Relaxed structures from a DFT study of an O vacancy near the interface of amorphous Al2O3 on SnO(001)

They can include metastable forms and reference structures, such as a clean host or a free molecule. Learned potentials proposed many of the starting structures, and made any amorphous part.

A reaction's end (Al50O122Sn48), relaxed in r2SCAN+rVV10:
220
Lattice="10.7281 0 0 0 10.7281 0 0 0 28.4067" pbc="T T T"
Sn 1.792 2.001 1.735
Sn 7.138 1.976 1.674
Sn 4.582 4.611 1.681
Sn 10.017 4.74 1.663
Sn 7.163 7.403 1.673
Sn 9.716 10.117 1.684
Sn 1.839 7.411 1.864
Sn 4.309 9.966 1.888
O 8.621 3.386 2.709
O 5.69 0.587 2.819
O 3.263 5.992 2.817
O 5.947 5.96 2.835
O 8.634 6.079 2.771
O 0.351 8.781 2.815
O 0.329 0.727 2.857
O 3.248 3.306 2.898
O 5.931 3.272 2.942
O 0.56 3.407 2.945
O 5.713 8.629 2.888
O 8.401 8.768 2.909
O 2.997 0.631 3.009
O 8.358 0.73 2.969
O 0.6 6.095 2.969
O 3.03 8.644 3.176
Sn 7.313 4.675 3.941
Sn 9.803 2.07 4.01
Sn 9.822 7.416 4.003
Sn 4.494 1.966 4.052
Sn 1.926 4.668 4.051
Sn 4.538 7.246 4.074
Sn 1.617 10.083 4.105
Sn 7.072 10.07 4.052
Sn 1.859 1.917 6.529
Sn 4.613 4.597 6.501
Sn 9.987 4.633 6.515
Sn 1.791 7.296 6.524
Sn 7.184 7.285 6.523
Sn 4.396 9.953 6.537
Sn 9.74 9.99 6.522
Sn 7.147 1.999 6.568
O 0.406 0.587 7.602
O 5.746 0.567 7.639
O 8.726 3.259 7.622
O 3.227 5.928 7.591
O 8.575 5.935 7.633
O 0.362 8.635 7.636
O 5.741 8.618 7.643
O 8.432 0.6 7.747
O 3.339 3.245 7.667
O 0.646 3.274 7.703
O 5.896 5.946 7.71
O 0.551 5.96 7.745
O 3.055 8.613 7.739
O 8.428 8.627 7.727
O 3.08 0.572 7.774
Sn 9.906 1.909 8.805
Sn 7.227 4.509 8.758
Sn 1.944 4.61 8.813
Sn 4.484 7.265 8.811
Sn 9.835 7.271 8.821
Sn 1.699 9.949 8.822
Sn 7.093 9.966 8.829
Sn 4.505 1.869 8.861
Sn 9.977 4.442 11.226
Sn 1.898 1.814 11.26
Sn 7.232 1.81 11.342
Sn 4.678 4.542 11.294
Sn 1.903 7.231 11.274
Sn 7.13 7.186 11.284
Sn 9.785 9.923 11.268
Sn 4.425 9.906 11.366
O 0.429 0.511 12.314
O 8.639 5.818 12.337
O 8.683 3.14 12.419
O 0.638 3.163 12.427
O 3.341 3.172 12.352
O 0.598 5.855 12.41
O 3.284 5.88 12.374
O 0.372 8.54 12.381
O 5.763 8.554 12.448
O 8.468 0.437 12.543
O 5.791 0.5 12.47
O 5.998 3.183 12.522
O 5.973 5.861 12.544
O 8.437 8.464 12.527
O 3.1 0.522 12.562
O 3.074 8.563 12.571
Sn 9.884 7.153 13.346
Sn 1.995 4.476 13.512
Sn 9.959 1.836 13.62
Sn 7.334 4.499 13.637
Sn 1.717 9.925 13.649
Sn 7.107 9.862 13.648
Sn 4.541 1.871 13.66
Sn 4.509 7.194 13.685
O 10.47 4.564 15.607
Al 10.388 6.529 15.874
O 1.495 6.261 16.05
O 3.071 8.806 16.406
Al 1.355 4.535 16.525
O 0.088 8.204 16.648
O 8.925 6.063 16.905
Al 1.867 7.722 16.943
O 2.579 3.487 17.022
Al 9.512 4.386 17.085
O 8.867 0.053 17.297
O 0.543 1.622 17.302
O 8.612 2.973 17.561
Al 9.853 9.299 17.625
Al 3.85 9.793 17.575
O 5.79 4.045 17.661
Al 2.17 2.009 17.805
O 3.374 0.71 17.883
Al 9.676 1.528 17.872
O 0.263 4.709 18.043
O 8.293 8.543 17.955
O 5.633 9.409 17.969
Al 7.313 10.219 18.171
Al 6.942 2.98 18.364
Al 8.339 6.85 18.372
O 4.344 6.693 18.481
O 1.702 7.109 18.642
O 6.684 1.238 18.689
O 6.738 6.641 18.91
Al 5.719 5.146 19.013
Al 5.512 7.908 18.969
O 3.033 9.32 19.094
O 10.686 9.438 19.2
Al 0.474 5.916 19.358
O 9.56 1.252 19.594
O 9.434 6.19 19.582
O 2.178 1.947 19.67
Al 3.212 6.163 19.686
Al 2.991 0.281 19.813
O 7.067 4.082 19.795
Al 1.556 8.581 19.923
O 7.655 10.12 19.959
O 1.869 5.014 20.178
O 4.548 5.153 20.429
Al 9.511 10.087 20.442
Al 6.404 0.785 20.46
O 4.539 0.587 20.647
O 5.654 8.401 20.7
Al 2.07 3.31 20.801
O 0.517 7.282 20.773
O 2.965 7.36 21.027
Al 9.955 2.038 21.068
O 1.861 10.004 21.081
O 8.913 8.477 21.303
O 6.218 2.303 21.417
Al 9.386 6.69 21.358
Al 7.199 9.009 21.53
O 0.548 3.063 21.596
Al 7.219 3.893 21.567
O 10.029 0.412 21.825
O 3.535 3.172 21.798
O 8.82 3.158 21.828
O 7.833 5.812 21.891
Al 4.427 7.926 21.907
Al 4.596 1.797 21.963
Al 1.452 6.438 22.078
O 6.832 10.686 22.1
Al 4.312 4.847 22.222
O 10.549 5.594 22.35
O 4.955 6.498 22.733
Al 2.063 9.491 22.742
Al 10.079 3.912 22.93
O 2.596 5.292 22.894
O 5.987 4.327 23.008
O 3.825 9.219 22.961
Al 6.699 6.346 23.144
O 6.879 8.241 23.096
O 1.457 7.857 23.229
Al 10.471 0.581 23.537
Al 7.359 0.609 23.615
O 4.358 1.079 23.554
O 1.332 10.623 23.844
O 10.461 2.299 23.931
O 7.262 2.268 24.124
O 8.922 10.678 24.127
O 9.084 4.404 24.346
Al 4.637 9.977 24.355
O 3.967 3.675 24.643
Al 2.623 4.826 24.627
Al 5.835 3.353 24.673
O 6.385 10.397 24.824
O 7.117 6.624 24.851
Al 1.413 7.45 24.938
Al 6.905 8.437 24.903
Al 3.703 1.831 25.093
O 1.04 4.299 25.197
O 5.106 8.403 25.255
Al 8.358 2.982 25.428
O 2.856 6.438 25.407
O 10.639 6.722 25.468
Al 0.456 2.542 25.578
O 3.571 10.61 25.634
O 2.066 1.836 25.702
Al 10.056 5.027 25.706
Al 1.653 0.002 25.817
O 1.393 8.914 25.818
O 5.264 2.035 25.886
O 6.951 4.021 25.903
Al 9.066 10.596 25.916
O 10.662 0.589 25.983
O 8.442 8.858 26.034
Al 4.289 7.202 26.296
Al 6.289 0.741 26.426
O 7.993 1.183 26.421
Al 7.034 5.705 26.354
O 9.822 3.321 26.455
Al 9.563 7.548 26.685
O 8.74 5.97 26.87
O 5.513 6.217 26.995
O 3.394 8.236 27.432
Al 3.856 9.99 27.393
Al 1.572 8.682 27.608
O 5.497 10.505 27.592
O 2.104 10.402 27.699
O 10.654 8.142 27.901

A reaction's end (Al50H2O122Sn48), relaxed in HSE06+D3(BJ):
222
Lattice="10.7281 0 0 0 10.7281 0 0 0 28.4067" pbc="T T T"
Sn 7.104 2.049 1.643
Sn 10.014 4.764 1.638
Sn 7.162 7.471 1.647
Sn 1.756 2.026 1.7
Sn 4.583 4.691 1.651
Sn 9.69 10.128 1.658
Sn 1.836 7.449 1.841
Sn 4.274 10.04 1.858
O 8.603 3.432 2.69
O 8.647 6.12 2.721
O 0.281 0.737 2.816
O 5.636 0.68 2.776
O 3.231 3.358 2.816
O 3.278 6.055 2.799
O 5.962 6.051 2.809
O 5.691 8.722 2.834
O 0.332 8.789 2.782
O 8.313 0.772 2.899
O 0.541 3.411 2.924
O 5.919 3.365 2.916
O 0.62 6.105 2.922
O 8.38 8.808 2.913
O 2.949 0.683 2.987
O 3.011 8.702 3.135
Sn 7.309 4.748 3.902
Sn 4.457 2.046 4.001
Sn 9.775 2.092 3.958
Sn 1.927 4.695 4.01
Sn 4.535 7.32 4.038
Sn 9.82 7.438 3.97
Sn 7.034 10.134 3.996
Sn 1.59 10.112 4.068
Sn 7.139 2.077 6.415
Sn 10.016 4.669 6.429
Sn 7.17 7.437 6.426
Sn 9.701 10.001 6.439
Sn 1.811 1.93 6.483
Sn 4.658 4.618 6.484
Sn 1.807 7.276 6.491
Sn 4.335 10.034 6.467
O 0.331 0.577 7.54
O 5.631 0.725 7.52
O 8.737 3.316 7.479
O 8.605 6.017 7.479
O 0.328 8.619 7.549
O 8.363 0.632 7.551
O 3.331 3.234 7.606
O 3.252 5.929 7.602
O 5.911 6.172 7.607
O 5.704 8.788 7.556
O 0.642 3.267 7.667
O 0.571 5.949 7.711
O 3.02 8.626 7.69
O 8.393 8.685 7.71
O 2.975 0.568 7.769
Sn 7.24 4.694 8.588
Sn 9.843 1.945 8.691
H 6.869 2.349 8.743
Sn 9.816 7.297 8.746
Sn 4.486 7.354 8.747
Sn 7.038 10.079 8.724
Sn 4.35 1.825 8.836
Sn 1.95 4.611 8.771
Sn 1.609 9.924 8.771
H 7.3 2.002 9.273
Sn 1.785 1.784 11.31
Sn 9.897 4.379 11.265
Sn 1.897 7.21 11.262
Sn 7.117 7.17 11.345
Sn 4.689 4.468 11.371
Sn 9.639 9.917 11.363
Sn 4.368 9.907 11.486
Sn 7.062 1.721 11.654
O 0.315 8.521 12.348
O 0.278 0.506 12.369
O 3.265 3.135 12.356
O 0.617 5.847 12.388
O 8.66 5.786 12.368
O 3.303 5.852 12.353
O 0.568 3.148 12.489
O 8.604 3.105 12.525
O 5.725 8.513 12.498
O 2.938 0.499 12.614
O 5.999 5.826 12.592
O 8.397 8.408 12.639
O 3.024 8.534 12.609
O 5.619 0.427 12.784
O 8.334 0.363 12.769
O 5.892 3.153 12.82
Sn 9.901 7.112 13.353
Sn 1.958 4.479 13.501
Sn 9.907 1.832 13.72
Sn 4.467 7.147 13.705
Sn 1.611 9.873 13.665
Sn 4.334 1.864 13.826
Sn 7.312 4.514 13.752
Sn 7.023 9.736 13.824
O 10.499 4.555 15.646
Al 10.414 6.519 15.888
O 1.518 6.261 16.072
O 3.083 8.81 16.423
Al 1.379 4.54 16.55
O 0.105 8.199 16.666
O 8.958 6.058 16.927
O 2.589 3.472 17.02
Al 1.881 7.726 16.956
Al 9.551 4.388 17.126
O 8.893 0.047 17.315
O 0.563 1.613 17.328
O 8.65 2.977 17.602
Al 9.875 9.292 17.645
Al 3.871 9.786 17.591
O 5.827 4.035 17.675
Al 2.187 2.002 17.816
O 3.388 0.701 17.894
Al 9.701 1.519 17.899
O 8.316 8.542 17.969
O 5.658 9.408 17.977
O 0.301 4.717 18.072
Al 7.341 10.214 18.188
Al 6.975 2.98 18.391
Al 8.369 6.852 18.384
O 4.377 6.693 18.489
O 6.717 1.236 18.703
O 1.736 7.115 18.653
O 6.766 6.636 18.906
Al 5.744 5.145 19.017
Al 5.545 7.905 18.972
O 3.063 9.321 19.106
O 10.712 9.434 19.211
Al 0.506 5.931 19.377
O 9.59 1.233 19.615
O 9.466 6.201 19.59
O 2.214 1.953 19.676
Al 3.242 6.174 19.693
Al 3.02 0.283 19.817
O 7.082 4.085 19.811
Al 1.588 8.585 19.929
O 7.682 10.118 19.969
O 1.899 5.03 20.196
O 4.568 5.151 20.421
Al 6.427 0.78 20.467
Al 9.543 10.087 20.452
O 4.566 0.596 20.645
O 5.688 8.398 20.696
Al 2.1 3.318 20.8
O 0.551 7.29 20.775
O 2.999 7.366 21.03
Al 9.989 2.024 21.085
O 1.895 10.005 21.078
O 8.94 8.477 21.306
O 6.251 2.295 21.421
Al 9.416 6.693 21.362
Al 7.229 9.011 21.523
O 0.573 3.071 21.576
Al 7.248 3.887 21.574
O 10.069 0.403 21.835
O 3.564 3.175 21.792
O 8.85 3.154 21.816
O 7.871 5.81 21.895
Al 4.464 7.927 21.903
Al 4.626 1.803 21.956
Al 1.49 6.433 22.065
O 6.849 10.681 22.096
Al 4.342 4.847 22.21
O 10.583 5.596 22.334
O 4.989 6.493 22.715
Al 2.098 9.481 22.731
Al 10.11 3.915 22.903
O 2.633 5.293 22.888
O 6.011 4.324 22.995
O 3.858 9.218 22.951
Al 6.727 6.352 23.125
O 6.898 8.241 23.08
O 1.497 7.848 23.217
O 4.391 1.082 23.54
Al 7.374 0.614 23.602
Al 10.5 0.574 23.553
O 1.366 10.613 23.823
O 10.496 2.302 23.897
O 7.288 2.271 24.111
O 8.933 10.682 24.1
O 9.12 4.402 24.321
Al 4.666 9.981 24.339
O 3.995 3.67 24.631
Al 2.66 4.825 24.615
Al 5.859 3.35 24.659
O 7.142 6.631 24.826
O 6.409 10.398 24.808
Al 1.455 7.44 24.92
Al 6.928 8.439 24.881
Al 3.732 1.827 25.074
O 1.076 4.3 25.177
O 5.135 8.409 25.238
Al 8.387 2.993 25.397
O 2.895 6.433 25.397
O 10.677 6.716 25.44
Al 0.489 2.549 25.535
O 3.6 10.618 25.611
O 2.089 1.831 25.67
Al 10.09 5.025 25.676
O 1.438 8.906 25.787
Al 1.681 10.724 25.779
O 10.681 0.576 25.91
O 5.29 2.038 25.869
O 6.981 4.027 25.875
Al 9.078 10.592 25.881
O 8.47 8.854 25.996
Al 7.065 5.711 26.322
Al 4.323 7.212 26.282
Al 6.31 0.74 26.407
O 8.014 1.172 26.408
O 9.855 3.316 26.419
Al 9.598 7.548 26.641
O 8.773 5.973 26.831
O 5.552 6.229 26.971
O 3.424 8.243 27.415
Al 3.873 9.999 27.37
Al 1.599 8.687 27.576
O 5.51 10.517 27.572
O 2.119 10.407 27.655
O 10.681 8.149 27.852

A reaction's end (Al50H2O122Sn48), relaxed in HSE06+D3(BJ):
222
Lattice="10.7281 0 0 0 10.7281 0 0 0 28.4067" pbc="T T T"
Sn 7.117 1.901 1.688
Sn 1.764 2.035 1.72
Sn 4.512 4.636 1.686
Sn 9.932 4.689 1.66
Sn 7.136 7.325 1.666
Sn 9.709 10.07 1.694
Sn 1.81 7.465 1.863
Sn 4.305 9.993 1.87
O 8.556 3.29 2.729
O 0.335 0.73 2.813
O 8.577 5.972 2.821
O 3.203 6.064 2.83
O 5.7 8.599 2.806
O 5.681 0.549 2.87
O 5.864 3.238 2.869
O 0.495 3.416 2.931
O 3.184 3.371 2.918
O 5.893 5.928 2.851
O 0.54 6.117 2.881
O 8.398 8.658 2.884
O 0.341 8.791 2.875
O 8.361 0.625 2.977
O 2.996 0.697 2.98
O 3.021 8.724 3.151
Sn 7.237 4.608 3.937
Sn 4.451 1.988 4.033
Sn 9.793 2.024 3.996
Sn 1.846 4.709 4.031
Sn 9.797 7.361 3.994
Sn 7.06 9.976 4.032
Sn 4.513 7.281 4.056
Sn 1.621 10.124 4.089
Sn 7.195 1.83 6.388
Sn 4.503 4.633 6.391
Sn 1.793 1.928 6.535
Sn 9.904 4.612 6.522
Sn 7.184 7.226 6.534
Sn 1.804 7.317 6.527
Sn 4.385 9.968 6.545
Sn 9.749 9.955 6.529
H 5.888 3.241 6.606
O 0.366 0.606 7.614
O 5.737 0.651 7.634
O 8.452 3.226 7.614
O 3.198 5.972 7.614
O 0.381 8.647 7.645
O 5.752 8.58 7.626
O 8.432 0.524 7.733
O 3.026 0.568 7.703
O 0.519 3.283 7.717
O 3.336 3.268 7.661
O 5.903 5.768 7.683
O 8.602 5.934 7.651
O 0.545 5.961 7.684
O 8.431 8.586 7.729
O 3.078 8.631 7.764
H 5.915 3.184 8.72
Sn 9.796 1.903 8.787
Sn 1.904 4.618 8.789
Sn 4.487 7.242 8.8
Sn 9.86 7.27 8.812
Sn 7.081 9.943 8.811
Sn 1.7 9.974 8.815
Sn 4.437 1.859 8.913
Sn 7.27 4.589 8.903
Sn 1.789 1.816 11.27
Sn 4.654 4.515 11.32
Sn 9.963 4.451 11.251
Sn 1.927 7.223 11.305
Sn 7.157 7.219 11.323
Sn 9.724 9.925 11.31
Sn 7.128 1.814 11.364
Sn 4.383 9.873 11.375
O 3.259 3.15 12.34
O 0.312 0.517 12.368
O 8.607 3.157 12.392
O 8.685 5.848 12.354
O 0.644 5.875 12.432
O 3.32 5.852 12.393
O 0.38 8.54 12.367
O 2.995 0.488 12.502
O 5.685 0.486 12.488
O 8.352 0.455 12.528
O 0.562 3.174 12.498
O 6.007 5.848 12.513
O 5.774 8.545 12.476
O 5.921 3.168 12.603
O 3.074 8.526 12.631
O 8.463 8.494 12.609
Sn 9.919 7.162 13.364
Sn 1.975 4.471 13.529
Sn 9.864 1.859 13.632
Sn 7.313 4.503 13.64
Sn 1.679 9.915 13.649
Sn 4.435 1.845 13.658
Sn 4.524 7.174 13.7
Sn 7.053 9.881 13.674
O 10.493 4.568 15.643
Al 10.411 6.529 15.893
O 1.515 6.269 16.073
O 3.085 8.811 16.424
Al 1.375 4.546 16.549
O 0.105 8.209 16.668
O 8.951 6.066 16.925
O 2.584 3.48 17.025
Al 1.881 7.732 16.959
Al 9.545 4.396 17.123
O 8.889 0.054 17.316
O 0.556 1.623 17.324
O 8.645 2.985 17.601
Al 9.872 9.3 17.647
Al 3.867 9.793 17.59
O 5.821 4.045 17.679
Al 2.181 2.009 17.816
O 3.381 0.707 17.894
Al 9.695 1.528 17.897
O 8.313 8.549 17.968
O 5.655 9.415 17.978
O 0.295 4.726 18.07
Al 7.337 10.223 18.189
Al 6.969 2.987 18.391
Al 8.364 6.859 18.385
O 4.373 6.7 18.492
O 6.713 1.243 18.706
O 1.732 7.121 18.655
O 6.762 6.644 18.91
Al 5.74 5.153 19.021
Al 5.541 7.912 18.973
O 3.058 9.327 19.106
O 10.708 9.441 19.213
Al 0.502 5.937 19.377
O 9.586 1.241 19.614
O 9.462 6.208 19.591
O 2.208 1.958 19.677
Al 3.237 6.179 19.695
Al 3.015 0.289 19.817
O 7.078 4.092 19.813
Al 1.584 8.591 19.931
O 7.678 10.124 19.97
O 1.895 5.035 20.196
O 4.564 5.157 20.424
Al 6.423 0.787 20.469
Al 9.537 10.093 20.453
O 4.561 0.602 20.646
O 5.683 8.405 20.698
Al 2.096 3.324 20.801
O 0.546 7.296 20.777
O 2.994 7.372 21.032
Al 9.985 2.03 21.083
O 1.891 10.011 21.08
O 8.935 8.482 21.308
O 6.246 2.301 21.424
Al 9.412 6.698 21.363
Al 7.224 9.017 21.525
O 0.568 3.076 21.578
Al 7.244 3.892 21.576
O 10.064 0.409 21.834
O 3.559 3.181 21.793
O 8.846 3.159 21.817
O 7.867 5.816 21.897
Al 4.46 7.932 21.905
Al 4.621 1.809 21.958
Al 1.485 6.439 22.067
O 6.845 10.687 22.097
Al 4.337 4.853 22.212
O 10.579 5.601 22.336
O 4.985 6.499 22.717
Al 2.095 9.486 22.733
Al 10.106 3.92 22.903
O 2.628 5.299 22.89
O 6.007 4.33 22.998
O 3.854 9.223 22.953
Al 6.723 6.357 23.127
O 6.894 8.246 23.082
O 1.494 7.854 23.22
Al 10.497 0.579 23.55
O 4.386 1.086 23.543
Al 7.371 0.619 23.604
O 1.36 10.617 23.827
O 10.493 2.306 23.899
O 7.283 2.275 24.113
O 8.931 10.688 24.102
O 9.116 4.405 24.321
Al 4.662 9.985 24.341
O 3.991 3.674 24.634
Al 2.655 4.83 24.616
Al 5.855 3.354 24.661
O 7.137 6.636 24.828
O 6.406 10.402 24.809
Al 1.452 7.447 24.923
Al 6.924 8.443 24.883
Al 3.727 1.832 25.077
O 1.072 4.304 25.179
O 5.131 8.414 25.243
Al 8.384 2.997 25.398
O 2.89 6.438 25.399
O 10.674 6.721 25.437
Al 0.485 2.552 25.537
O 3.595 10.621 25.613
O 2.085 1.835 25.675
Al 10.086 5.029 25.675
Al 1.677 0.001 25.785
O 1.433 8.912 25.794
O 10.678 0.581 25.92
O 5.286 2.042 25.871
O 6.977 4.031 25.878
Al 9.075 10.598 25.882
O 8.468 8.859 26
Al 7.062 5.715 26.324
Al 4.319 7.213 26.284
Al 6.307 0.744 26.407
O 8.011 1.177 26.408
O 9.851 3.32 26.42
Al 9.596 7.551 26.64
O 8.771 5.976 26.828
O 5.547 6.229 26.971
O 3.42 8.243 27.42
Al 3.871 9.999 27.369
Al 1.597 8.69 27.584
O 5.507 10.516 27.57
O 2.121 10.41 27.664
O 10.681 8.141 27.856

A reaction's end (Al50O122Sn48), relaxed in HSE06+D3(BJ):
220
Lattice="10.7281 0 0 0 10.7281 0 0 0 28.4067" pbc="T T T"
Sn 7.158 1.951 1.722
Sn 4.602 4.61 1.721
Sn 10.019 4.723 1.71
Sn 7.159 7.373 1.723
Sn 9.71 10.101 1.734
Sn 1.804 2.009 1.775
Sn 1.825 7.435 1.885
Sn 4.306 9.971 1.906
O 8.642 3.356 2.756
O 3.263 6.016 2.811
O 8.639 6.046 2.821
O 5.692 0.567 2.853
O 0.334 0.733 2.872
O 3.275 3.324 2.937
O 5.952 5.939 2.899
O 5.69 8.611 2.897
O 8.383 8.735 2.949
O 0.335 8.784 2.867
O 3.004 0.644 3.037
O 8.365 0.699 3.021
O 5.957 3.251 2.973
O 0.584 3.414 2.986
O 0.607 6.106 2.985
O 3.013 8.664 3.188
Sn 9.819 2.053 4.045
Sn 7.322 4.647 3.985
Sn 9.821 7.399 4.037
Sn 4.508 1.962 4.079
Sn 1.94 4.688 4.064
Sn 4.521 7.253 4.084
Sn 7.063 10.046 4.081
Sn 1.623 10.092 4.126
Sn 1.869 1.929 6.536
Sn 4.608 4.618 6.503
Sn 9.997 4.627 6.525
Sn 1.779 7.31 6.532
Sn 7.178 7.271 6.532
Sn 4.394 9.958 6.545
Sn 9.734 9.985 6.532
Sn 7.157 1.999 6.585
O 0.408 0.592 7.587
O 5.744 0.561 7.643
O 8.758 3.245 7.625
O 3.223 5.946 7.581
O 8.574 5.92 7.627
O 5.728 8.613 7.637
O 0.676 3.279 7.712
O 3.37 3.264 7.67
O 5.889 5.939 7.722
O 0.55 5.965 7.744
O 0.348 8.641 7.65
O 3.041 8.629 7.738
O 8.413 8.611 7.724
O 3.079 0.59 7.777
O 8.436 0.584 7.757
Sn 7.23 4.492 8.745
Sn 9.92 1.899 8.799
Sn 1.953 4.622 8.806
Sn 4.479 7.272 8.802
Sn 9.826 7.262 8.816
Sn 1.696 9.96 8.814
Sn 7.09 9.955 8.821
Sn 4.512 1.871 8.852
Sn 1.902 1.833 11.236
Sn 9.982 4.443 11.209
Sn 7.247 1.806 11.3
Sn 4.679 4.563 11.262
Sn 1.89 7.245 11.257
Sn 7.136 7.186 11.27
Sn 4.425 9.922 11.326
Sn 9.792 9.913 11.258
O 0.437 0.513 12.276
O 3.35 3.205 12.325
O 8.649 5.802 12.323
O 3.281 5.907 12.341
O 5.796 0.51 12.42
O 8.696 3.123 12.385
O 0.651 3.169 12.408
O 0.595 5.864 12.388
O 0.356 8.54 12.392
O 5.755 8.567 12.4
O 8.472 0.419 12.509
O 3.108 0.55 12.524
O 6.013 3.191 12.455
O 5.972 5.87 12.523
O 8.426 8.434 12.531
O 3.064 8.591 12.525
Sn 9.882 7.138 13.335
Sn 1.998 4.496 13.484
Sn 9.968 1.832 13.581
Sn 4.556 1.889 13.606
Sn 7.333 4.489 13.595
Sn 4.505 7.217 13.639
Sn 1.73 9.945 13.614
Sn 7.099 9.866 13.608
O 10.466 4.557 15.638
Al 10.379 6.519 15.879
O 1.483 6.261 16.065
O 3.053 8.803 16.428
Al 1.343 4.54 16.545
O 0.072 8.202 16.656
O 8.924 6.057 16.922
O 2.55 3.463 17.001
Al 1.846 7.724 16.954
Al 9.519 4.388 17.12
O 8.858 0.047 17.318
O 0.527 1.608 17.332
O 8.618 2.978 17.602
Al 9.843 9.293 17.643
Al 3.838 9.783 17.593
O 5.791 4.038 17.687
Al 2.153 1.999 17.812
O 3.354 0.698 17.895
Al 9.665 1.52 17.902
O 8.286 8.541 17.969
O 5.628 9.408 17.981
O 0.27 4.718 18.067
Al 7.309 10.216 18.193
Al 6.942 2.981 18.395
Al 8.338 6.851 18.383
O 4.348 6.694 18.497
O 6.687 1.237 18.71
O 1.702 7.116 18.652
O 6.737 6.637 18.913
Al 5.715 5.147 19.027
Al 5.516 7.906 18.978
O 3.034 9.321 19.112
O 10.68 9.434 19.211
Al 0.476 5.93 19.375
O 9.555 1.233 19.619
O 9.437 6.201 19.59
O 2.185 1.955 19.674
Al 3.212 6.174 19.7
Al 2.99 0.285 19.818
O 7.054 4.085 19.817
Al 1.555 8.586 19.93
O 7.65 10.117 19.974
O 1.87 5.028 20.193
O 4.539 5.152 20.43
Al 6.397 0.781 20.474
Al 9.511 10.087 20.454
O 4.535 0.597 20.65
O 5.657 8.398 20.703
Al 2.07 3.318 20.802
O 0.521 7.289 20.778
O 2.968 7.365 21.037
Al 9.957 2.024 21.087
O 1.862 10.006 21.082
O 8.91 8.476 21.31
O 6.219 2.295 21.429
Al 9.386 6.692 21.363
Al 7.199 9.011 21.53
O 0.542 3.07 21.578
Al 7.218 3.886 21.58
O 10.038 0.403 21.837
O 3.532 3.176 21.797
O 8.82 3.154 21.823
O 7.841 5.811 21.901
Al 4.433 7.926 21.909
Al 4.594 1.804 21.962
Al 1.458 6.436 22.071
O 6.821 10.681 22.102
Al 4.311 4.848 22.218
O 10.553 5.596 22.338
O 4.959 6.494 22.724
Al 2.067 9.482 22.735
Al 10.081 3.915 22.908
O 2.601 5.295 22.894
O 5.982 4.325 23.002
O 3.827 9.217 22.957
Al 6.698 6.353 23.132
O 6.87 8.242 23.088
O 1.466 7.85 23.224
O 4.359 1.081 23.546
Al 7.345 0.615 23.609
Al 10.471 0.575 23.553
O 1.335 10.612 23.83
O 10.469 2.302 23.902
O 7.259 2.271 24.118
O 8.905 10.684 24.108
O 9.092 4.402 24.327
Al 4.636 9.981 24.344
O 3.965 3.671 24.636
Al 2.629 4.827 24.62
Al 5.83 3.351 24.664
O 7.112 6.631 24.834
O 6.379 10.398 24.816
Al 1.425 7.444 24.928
Al 6.899 8.439 24.889
Al 3.702 1.829 25.079
O 1.046 4.3 25.184
O 5.105 8.411 25.25
Al 8.358 2.994 25.403
O 2.865 6.435 25.403
O 10.649 6.718 25.448
Al 0.46 2.548 25.542
O 3.57 10.616 25.616
O 2.06 1.831 25.678
Al 10.061 5.026 25.682
O 1.408 8.909 25.8
Al 1.652 10.726 25.788
O 10.653 0.578 25.925
O 5.261 2.039 25.873
O 6.951 4.028 25.882
Al 9.05 10.594 25.888
O 8.444 8.855 26.008
Al 7.037 5.711 26.332
Al 4.293 7.21 26.291
Al 6.279 0.741 26.414
O 7.984 1.172 26.416
O 9.825 3.316 26.425
Al 9.573 7.548 26.653
O 8.745 5.973 26.839
O 5.522 6.227 26.979
O 3.394 8.24 27.427
Al 3.846 9.995 27.372
Al 1.572 8.689 27.589
O 5.475 10.524 27.584
O 2.1 10.406 27.673
O 10.659 8.142 27.867
